crystal	space group	system	measured	functional	result
U₂Cu₃Al	No. 194	-	density 12.19 g/cm³ (MgZn2 type, pycnometry)	r²SCAN	mass per unit volume 11.56 g cm⁻³; E_hull (compound itself excluded from the hull) 77 meV atom⁻¹; cohesive energy E_c 4.43 eV atom⁻¹; DOS at the Fermi level 0.99 per eV per atom
Sr2CuNiO4	P42/mcm	-	-	r²SCAN	mass per unit volume 5.67 g cm⁻³; E_hull (compound itself excluded from the hull) 88 meV atom⁻¹; cohesive energy E_c 4.88 eV atom⁻¹; DOS at the Fermi level 0.15 per eV per atom
TiTaTe₄	No. 10	-	-	r2SCAN+rVV10	mass per unit volume 7.46 g cm⁻³; E_hull (compound itself excluded from the hull) 16 meV atom⁻¹; cohesive energy E_c 4.49 eV atom⁻¹; DOS at the Fermi level 0.54 per eV per atom
CaLaReC2	Pnma	-	-	r²SCAN	mass per unit volume 6.88 g cm⁻³; cohesive energy E_c 6.03 eV atom⁻¹; DOS at the Fermi level 0.44 per eV per atom
Ba₂SrI₅Br	No. 6	-	-	r2SCAN+rVV10	mass per unit volume 5.09 g cm⁻³; E_hull (compound itself excluded from the hull) 17 meV atom⁻¹; cohesive energy E_c 3.80 eV atom⁻¹
Ir₉In₅B₄	No. 189	-	-	GGA-PBE	mass per unit volume 13.62 g cm⁻³; cohesive energy E_c 5.91 eV atom⁻¹; DOS at the Fermi level 0.37 per eV per atom
Ra₂HgAs₂	No. 72	-	-	r2SCAN+rVV10	mass per unit volume 7.64 g cm⁻³; E_hull (compound itself excluded from the hull) 32 meV atom⁻¹; cohesive energy E_c 2.97 eV atom⁻¹
Cd(OH)Cl·2H₂O	No. 1	-	-	r2SCAN+rVV10	mass per unit volume 3.19 g cm⁻³; E_hull (compound itself excluded from the hull) 30 meV atom⁻¹; cohesive energy E_c 3.43 eV atom⁻¹
TlSr2O3Br	P-6m2	-	-	r²SCAN	mass per unit volume 5.82 g cm⁻³
Ru₂Sb	No. 225	spin polarization neglected	-	r2SCAN+rVV10	mass per unit volume 9.94 g cm⁻³; cohesive energy E_c 4.93 eV atom⁻¹; DOS at the Fermi level 1.82 per eV per atom
InS	C2/m	-	InS (Pnnm): density 5.18 g/cm³	GGA-PBE	mass per unit volume 4.33 g cm⁻³; cohesive energy E_c 3.21 eV atom⁻¹
YCuS2	P212121	-	-	r²SCAN	mass per unit volume 4.49 g cm⁻³; E_hull (compound itself excluded from the hull) 52 meV atom⁻¹; cohesive energy E_c 5.03 eV atom⁻¹
LiSrGaAs2	I-4m2	-	-	r²SCAN	mass per unit volume 4.83 g cm⁻³; E_hull (compound itself excluded from the hull) 14 meV atom⁻¹; cohesive energy E_c 3.30 eV atom⁻¹
Ca₂Y₃Ni₃Si₇	No. 38	-	-	r²SCAN	mass per unit volume 4.24 g cm⁻³; E_hull (compound itself excluded from the hull) 50 meV atom⁻¹; cohesive energy E_c 4.97 eV atom⁻¹; DOS at the Fermi level 0.35 per eV per atom
La₂Tc₃O₉	No. 164	-	-	r²SCAN	mass per unit volume 6.53 g cm⁻³; E_hull (compound itself excluded from the hull) 57 meV atom⁻¹; cohesive energy E_c 6.14 eV atom⁻¹
CeNi₅P₃	No. 63	-	-	r²SCAN	mass per unit volume 7.39 g cm⁻³; E_hull (compound itself excluded from the hull) -46 meV atom⁻¹; cohesive energy E_c 5.01 eV atom⁻¹; DOS at the Fermi level 0.64 per eV per atom